Computed values

1. hcp Li (P63/mmc), (0001) surface, 15.0 Å film: GGA-PBEsol mean density of states in a window of roughly ±0.2 eV centred on EF 0.515 states/eV per atom
2. zirconium, film with its surfaces parallel to the (0001) planes, approx. thickness 13 Å, Nb instead of the outermost Zr: GGA-PBE mean density of states in a window of roughly ±0.2 eV centred on EF 1.741 states/eV per atom
3. K2Au3 (100) (Immm), 9.7 Å thick film: GGA-PBEsol (remark: doubtful) mean density of states in a window of roughly ±0.2 eV centred on EF 0.172 states/eV per atom
4. β-tungsten diphosphide (010), 5.6 Å thick film: r²SCAN mean density of states in a window of roughly ±0.2 eV centred on EF 0.667 states/eV per atom
5. alpha-ThSi2-type lanthanum disilicide (100) (I41/amd), 4.3 Å thick film: GGA-PBE (remark: doubtful) mean density of states in a window of roughly ±0.2 eV centred on EF 0.343 states/eV per atom
6. MgHg2 (C2/m): r²SCAN mean density of states in a window of roughly ±0.2 eV centred on EF 0.299 states/eV per atom
7. TaWS4 (Cm), ultrathin sheet, 2-layer: DFT-LDA mean density of states in a window of roughly ±0.2 eV centred on EF 0.390 states/eV per atom
8. CuInO2 (P3m1): GGA-PBE mean density of states in a window of roughly ±0.2 eV centred on EF 0.450 states/eV per atom, mean magnitude of the group velocity on the Fermi surface 1.859 10⁵ m/s
9. Pd2GeSi (100) (Pmn21), 7.0 Å thick film: GGA-PBEsol mean density of states in a window of roughly ±0.2 eV centred on EF 0.357 states/eV per atom
10. CuAl2-type Zr2Ni: r²SCAN mean density of states in a window of roughly ±0.2 eV centred on EF 0.942 states/eV per atom
11. PtNiGeSi (Pmc21): GGA-PBE mean density of states in a window of roughly ±0.2 eV centred on EF 0.255 states/eV per atom
12. dhcp Co (P63/mmc), (0001) surface, 9.9 Å film: r²SCAN mean density of states in a window of roughly ±0.2 eV centred on EF 0.779 states/eV per atom, spin polarization near the Fermi level -68.81 %, largest on-site spin moment 1.899 μB
13. RuIr (110) (P4/mmm), 9.5 Å thick film: GGA-PBEsol mean density of states in a window of roughly ±0.2 eV centred on EF 1.193 states/eV per atom
14. β-elemental mercury (I4/mmm): GGA-PBE mean density of states in a window of roughly ±0.2 eV centred on EF 0.259 states/eV per atom, mean magnitude of the group velocity on the Fermi surface 11.83 10⁵ m/s
15. ZrTiN2 (R-3m): GGA-PBE mean density of states in a window of roughly ±0.2 eV centred on EF 0.407 states/eV per atom, mean magnitude of the group velocity on the Fermi surface 6.652 10⁵ m/s
16. WMo3 (0001) (R-3m), 5.4 Å thick film: DFT-LDA mean density of states in a window of roughly ±0.2 eV centred on EF 1.210 states/eV per atom
17. PdZn, film with its surfaces parallel to the (101) planes, approx. thickness 9 Å, Hg instead of the outermost Zn: GGA-PBE mean density of states in a window of roughly ±0.2 eV centred on EF 0.290 states/eV per atom
18. RuIrNiCu (110) (Pmm2), 4.4 Å thick film: GGA-PBE mean density of states in a window of roughly ±0.2 eV centred on EF 1.381 states/eV per atom
19. PdMg3 (111) (Pm-3m), 12.0 Å thick film: GGA-PBEsol (remark: doubtful) mean density of states in a window of roughly ±0.2 eV centred on EF 0.472 states/eV per atom
20. VNbO4 (100) (I-4m2), 7.7 Å thick film: GGA-PBEsol mean density of states in a window of roughly ±0.2 eV centred on EF 0.525 states/eV per atom, spin polarization near the Fermi level 86.55 %, largest on-site spin moment 1.732 μB
21. Sc3Pb (I4/mmm), (100) surface, 6.5 Å film: BLYP mean density of states in a window of roughly ±0.2 eV centred on EF 1.763 states/eV per atom
22. AlCu3, film with its surfaces parallel to the (111) planes, slab thickness of about 8 Å: optB88-vdW (remark: doubtful) mean density of states in a window of roughly ±0.2 eV centred on EF 0.384 states/eV per atom
23. PtCu2 (I4/mmm): GGA-PBEsol mean density of states in a window of roughly ±0.2 eV centred on EF 0.367 states/eV per atom, mean magnitude of the group velocity on the Fermi surface 8.010 10⁵ m/s
24. FeSb (P63/mmc), (11-20) surface, 8.0 Å film: GGA-PBE mean density of states in a window of roughly ±0.2 eV centred on EF 1.343 states/eV per atom, spin polarization near the Fermi level -62.74 %, largest on-site spin moment 2.376 μB
25. Ir3Pt (P63/mmc): r²SCAN mean density of states in a window of roughly ±0.2 eV centred on EF 1.494 states/eV per atom
26. face-centered cubic platinum: PBE+rVV10L mean density of states in a window of roughly ±0.2 eV centred on EF 1.845 states/eV per atom, mean magnitude of the group velocity on the Fermi surface 4.184 10⁵ m/s
27. RuNiGe2 (100) (P21), 14.3 Å thick film: GGA-PBE mean density of states in a window of roughly ±0.2 eV centred on EF 0.468 states/eV per atom
28. Ti2GaAl (Pmmm): GGA-PBE mean density of states in a window of roughly ±0.2 eV centred on EF 0.838 states/eV per atom
29. γ′-TaCo3 (111), 4.1 Å thick film: GGA-PBE mean density of states in a window of roughly ±0.2 eV centred on EF 1.855 states/eV per atom
30. In2AlP2Sb (100) (I4mm), 5.6 Å thick film: GGA-PBE (remark: doubtful) mean density of states in a window of roughly ±0.2 eV centred on EF 0.505 states/eV per atom
31. nickel thiophosphate (C2/m), ultrathin sheet, layer number N = 1: DFT-LDA (remark: not the ground state) mean density of states in a window of roughly ±0.2 eV centred on EF 0.614 states/eV per atom, spin polarization near the Fermi level 4.87 %, largest on-site spin moment 0.930 μB
32. PdNiGeSi, film with its surfaces parallel to the (010) planes, thickness ≈ 12 Å, indices referred to the ordered cell: GGA-PBE mean density of states in a window of roughly ±0.2 eV centred on EF 0.542 states/eV per atom